crystal	system	functional	remark	result
a-InGaO (In:Ga = 1:1)	O atom (bonded to 1 In and 2 Ga; to 2 In and 1 Ga without the defect; 1.44 Å from the defect) at an O vacancy (charge +2; the missing O was bonded to 1 In and 2 Ga; nearest metals Ga at 1.9 Å, Ga at 2.1 Å, In at 2.4 Å, In at 3.4 Å and In at 3.6 Å)	HSE06 on r2SCAN geometries	such values missed their lab check; a learned potential made the glass	nuclear quadrupole coupling constant C_Q of ¹⁷O 5.62 MHz
a-InZnO (In:Zn = 5:1)	O atom (bonded to 3 In; 2.67 Å from the defect) at interstitial H (charge -1; as H on metal; nearest metals In at 1.7 Å, In at 1.8 Å, In at 2.7 Å, Zn at 3.4 Å and Zn at 3.6 Å)	HSE06 on r2SCAN geometries	such values missed their lab check; a learned potential made the glass; usually not the lowest form at this charge	nuclear quadrupole coupling constant C_Q of ¹⁷O 5.86 MHz
a-GaZnO (Ga:Zn = 5:1)	O atom (bonded to 2 Ga and 2 Zn; 3.82 Å from the defect) at interstitial H (charge +1; as a hydroxyl; nearest metals Ga at 2.3 Å, Zn at 2.3 Å, Ga at 2.7 Å, Ga at 3.0 Å and Ga at 3.6 Å)	r²SCAN	such values missed their lab check; a learned potential made the glass	nuclear quadrupole coupling constant C_Q of ¹⁷O 3.34 MHz; asymmetry parameter η of the electric field gradient tensor 0.73
a-InGaO (In:Ga = 2:1)	O atom (bonded to 3 In; 3.29 Å from the defect) at an O vacancy (charge 0; the missing O was bonded to 3 In; nearest metals In at 1.6 Å, In at 1.9 Å, In at 2.3 Å, In at 3.3 Å and In at 3.5 Å)	LAK on r2SCAN geometries	such values missed their lab check; a learned potential made the glass; the sign means little, as η is near 1	nuclear quadrupole coupling constant C_Q of ¹⁷O -3.21 MHz
non-crystalline In–Ga–Zn oxide with [In]:[Ga]:[Zn] = 2:3:1	O atom (bonded to 1 In and 2 Ga; 3.83 Å from the defect) (the lower in coupling of 2 such) at interstitial H (charge +1; as a hydroxyl; nearest metals Ga at 2.5 Å, In at 2.6 Å, In at 2.6 Å, In at 2.8 Å and Zn at 3.2 Å)	LAK on r2SCAN geometries	such values missed their lab check; a learned potential made the glass; includes a lasting rearrangement of the glass	nuclear quadrupole coupling constant C_Q of ¹⁷O 4.24 MHz
non-crystalline In–Ga–Zn oxide with [In]:[Ga]:[Zn] = 3:2:1	O atom (bonded to 2 In and 1 Zn; 3.25 Å from the defect) at interstitial H (charge -1; as a hydroxyl; nearest metals Ga at 2.4 Å, In at 2.8 Å, Zn at 2.9 Å, Zn at 3.0 Å and Ga at 3.6 Å)	HSE06 on r2SCAN geometries	such values missed their lab check; a learned potential made the glass; it may ionize in a larger cell; metals trap two of the electrons, and in HSE06 such forms are almost never as stable as charge +1; includes a lasting rearrangement of the glass	nuclear quadrupole coupling constant C_Q of ¹⁷O 6.10 MHz
non-crystalline In–Ga–Zn oxide with [In]:[Ga]:[Zn] = 3:1:1	O atom (of a hydroxyl; neighbours In at 2.27 Å (which has 5 O), In at 2.28 Å (5 O), In at 2.29 Å (6 O); H at 0.967 Å; 0.97 Å from the defect) at interstitial H (charge +1; as a hydroxyl; nearest metals In at 2.5 Å, Ga at 2.6 Å, In at 2.7 Å, In at 2.7 Å and In at 2.7 Å)	HSE06 on r2SCAN geometries	such values missed their lab check; a learned potential made the glass	nuclear quadrupole coupling constant C_Q of ¹⁷O -6.24 MHz; asymmetry parameter η of the electric field gradient tensor 0.48
amorphous In-Zn oxide (In:Zn = 1:1)	O atom (bonded to 1 In and 2 Zn; 1.91 Å from the defect) at interstitial H (charge -1; as a hydroxyl; nearest metals Zn at 2.5 Å, Zn at 2.5 Å, In at 2.6 Å, In at 2.9 Å and In at 3.1 Å)	r²SCAN	such values missed their lab check; a learned potential made the glass; it may ionize in a larger cell; metals trap two of the electrons, and in HSE06 such forms are almost never as stable as charge +1; includes a lasting rearrangement of the glass	nuclear quadrupole coupling constant C_Q of ¹⁷O 3.39 MHz; asymmetry parameter η of the electric field gradient tensor 0.88
a-GaZnO (Ga:Zn = 1:2)	O atom (bonded to 1 Ga and 3 Zn at 1.88 to 2.13 Å), non-defective cell, melt-quench realization 3	r²SCAN	such values missed their lab check; a learned potential made the glass	nuclear quadrupole coupling constant C_Q of ¹⁷O -3.06 MHz; asymmetry parameter η of the electric field gradient tensor 0.59
non-crystalline In–Ga–Zn oxide with [In]:[Ga]:[Zn] = 10:1:1	O atom (bonded to 3 In; 3.67 Å from the defect) at interstitial H (charge -1; as a hydroxyl; nearest metals In at 2.4 Å, In at 2.5 Å, In at 2.7 Å, In at 2.9 Å and Ga at 3.2 Å)	r²SCAN	such values missed their lab check; a learned potential made the glass; it may ionize in a larger cell; metals trap two of the electrons, and in HSE06 such forms are almost never as stable as charge +1; includes a lasting rearrangement of the glass	nuclear quadrupole coupling constant C_Q of ¹⁷O 4.01 MHz; asymmetry parameter η of the electric field gradient tensor 0.59
a-GaZnO (Ga:Zn = 2:1)	O atom (bonded to 2 Ga and 1 Zn at 1.81 to 1.99 Å) (the higher in coupling of 2 such), non-defective cell, melt-quench realization 6	r²SCAN	such values missed their lab check; a learned potential made the glass; the sign means little, as η is near 1	nuclear quadrupole coupling constant C_Q of ¹⁷O 4.33 MHz; asymmetry parameter η of the electric field gradient tensor 0.98
a-InGaZnO₄ at a low density of 5.24 g/cm³	O atom (bonded to 2 In and 2 Zn; 2.69 Å from the defect) at an O vacancy with one H 2.4 Å away (charge -1; as H on metal; the missing O was bonded to 1 Ga and 2 Zn; the metals nearest to the vacant site are Zn at 1.5 Å, Ga at 1.6 Å, Zn at 1.6 Å, Zn at 3.5 Å and Ga at 3.6 Å)	LAK on r2SCAN geometries	such values missed their lab check; a learned potential made the glass; metals trap two of the electrons, and in HSE06 such forms are almost never as stable as charge +1	nuclear quadrupole coupling constant C_Q of ¹⁷O 1.41 MHz
non-crystalline In–Ga–Zn oxide with [In]:[Ga]:[Zn] = 1:4:1	O atom (bonded to 2 Ga and 1 Zn; 2.86 Å from the defect) at an O vacancy (charge +2; the missing O was bonded to 2 Ga and 2 Zn; nearest metals Ga at 2.0 Å, Zn at 2.4 Å, Ga at 2.8 Å, Zn at 2.9 Å and Zn at 3.3 Å)	r²SCAN	such values missed their lab check; a learned potential made the glass	nuclear quadrupole coupling constant C_Q of ¹⁷O 6.09 MHz; asymmetry parameter η of the electric field gradient tensor 0.66
a-InGaO (In:Ga = 1:5)	O atom (bonded to 3 Ga at 1.86 to 1.95 Å) (the lower in coupling of 2 such), non-defective cell, melt-quench realization 7	r²SCAN	such values missed their lab check; a learned potential made the glass	nuclear quadrupole coupling constant C_Q of ¹⁷O 4.95 MHz; asymmetry parameter η of the electric field gradient tensor 0.77
a-InGaO (In:Ga = 1:2)	O atom (bonded to 1 In and 2 Ga; 2.98 Å from the defect) at an O vacancy (charge +2; the missing O was bonded to 2 In and 1 Ga; nearest metals Ga at 2.1 Å, In at 2.2 Å, In at 2.4 Å, Ga at 2.9 Å and Ga at 3.4 Å)	HSE06 on r2SCAN geometries	such values missed their lab check; a learned potential made the glass	nuclear quadrupole coupling constant C_Q of ¹⁷O 6.37 MHz
a-InZnO (In:Zn = 2:1)	O atom (bonded to 2 In and 1 Zn; 3.05 Å from the defect) at interstitial H (charge -1; as a hydroxyl; nearest metals Zn at 2.4 Å, In at 2.5 Å, Zn at 2.8 Å, Zn at 2.8 Å and Zn at 2.9 Å)	HSE06 on r2SCAN geometries	such values missed their lab check; a learned potential made the glass; it may ionize in a larger cell; metals trap two of the electrons, and in HSE06 such forms are almost never as stable as charge +1; includes a lasting rearrangement of the glass	nuclear quadrupole coupling constant C_Q of ¹⁷O 4.46 MHz
a-Ga₂O₃	O atom (bonded to 3 Ga; 3.34 Å from the defect) at interstitial H (charge -1; as a hydroxyl; nearest metals Ga at 2.4 Å, Ga at 2.6 Å, Ga at 2.6 Å, Ga at 2.7 Å and Ga at 2.8 Å)	r²SCAN	such values missed their lab check; a learned potential made the glass; metals trap two of the electrons; includes a lasting rearrangement of the glass	nuclear quadrupole coupling constant C_Q of ¹⁷O 4.89 MHz; asymmetry parameter η of the electric field gradient tensor 0.11
a-In₂O₃	O atom (bonded to 4 In; 3.38 Å from the defect) at an O vacancy (charge +2; the missing O was bonded to 4 In; nearest metals In at 2.1 Å, In at 2.3 Å, In at 2.6 Å, In at 2.7 Å and In at 3.3 Å)	HSE06 on r2SCAN geometries	such values missed their lab check; a learned potential made the glass; the sign means little, as η is near 1	nuclear quadrupole coupling constant C_Q of ¹⁷O -1.18 MHz
a-GaZnO (Ga:Zn = 1:5)	O atom (bonded to 4 Zn; 3.57 Å from the defect) at interstitial H (charge -1; as H on metal; nearest metals Zn at 1.6 Å, Zn at 1.8 Å, Zn at 3.0 Å, Zn at 3.0 Å and Zn at 3.2 Å)	HSE06 on r2SCAN geometries	such values missed their lab check; a learned potential made the glass; usually not the lowest form at this charge	nuclear quadrupole coupling constant C_Q of ¹⁷O 2.63 MHz
amorphous In-Ga-Zn oxide (In:Ga:Zn = 5:1:3)	O atom (bonded to 1 In and 3 Zn; 3.11 Å from the defect) at an O vacancy (charge +2; the missing O was bonded to 2 In and 2 Zn; nearest metals In at 2.1 Å, Zn at 2.2 Å, In at 2.6 Å, Zn at 2.8 Å and In at 3.4 Å)	LAK on r2SCAN geometries	such values missed their lab check; a learned potential made the glass	nuclear quadrupole coupling constant C_Q of ¹⁷O 2.32 MHz
a-InZnO (In:Zn = 1:2)	O atom (bonded to 1 In and 3 Zn; 2.90 Å from the defect) at an O vacancy with one H 2.5 Å away (charge -1; as H on metal; the missing O was bonded to 1 In and 3 Zn; the metals nearest to the vacant site are In at 1.6 Å, Zn at 1.8 Å, Zn at 1.8 Å, Zn at 2.1 Å and In at 3.4 Å)	HSE06 on r2SCAN geometries	such values missed their lab check; a learned potential made the glass; it may ionize in a larger cell; metals trap two of the electrons, and in HSE06 such forms are almost never as stable as charge +1	nuclear quadrupole coupling constant C_Q of ¹⁷O 2.98 MHz
amorphous In-Ga oxide (In:Ga = 3:1)	O atom (bonded to 3 In and 1 Ga; 3.43 Å from the defect) at an O vacancy holding one H (charge -1; as H on metal; the missing O was bonded to 3 In and 1 Ga; nearest metals In at 1.9 Å, In at 2.0 Å, Ga at 2.1 Å, In at 2.7 Å and Ga at 3.7 Å)	LAK on r2SCAN geometries	such values missed their lab check; a learned potential made the glass; it may ionize in a larger cell; metals trap two of the electrons, and in HSE06 such forms are almost never as stable as charge +1	nuclear quadrupole coupling constant C_Q of ¹⁷O 1.55 MHz
amorphous Ga-Zn oxide (Ga:Zn = 1:1)	O atom (bonded to 2 Ga and 1 Zn at 1.87 to 1.95 Å), defect-free, quenched sample 8	HSE06 on r2SCAN geometries	such values missed their lab check; a learned potential made the glass	nuclear quadrupole coupling constant C_Q of ¹⁷O 5.89 MHz
amorphous In-Ga-Zn oxide (In:Ga:Zn = 2:1:3)	O atom (bonded to 1 In, 1 Ga and 2 Zn; 2.71 Å from the defect) at an O vacancy holding two H (charge +2; as one H on metal and a hydroxyl; the missing O was bonded to 3 In and 1 Zn; nearest metals In at 2.0 Å, Zn at 2.3 Å, In at 2.4 Å, In at 2.8 Å and Zn at 2.8 Å)	r²SCAN	such values missed their lab check; a learned potential made the glass	nuclear quadrupole coupling constant C_Q of ¹⁷O 2.31 MHz; asymmetry parameter η of the electric field gradient tensor 0.64